Simulation summary

| Crystal | Symmetry | System | Theory | Calculated band gap [eV] |
|---|---|---|---|---|
| Ag$_4$SrAs$_2$ | R-3m | (10-11) face, 11.8 Å film | PBE | 0.00 |
| ZrYCl$_2$ | R3m | - | LDA | 0.00 |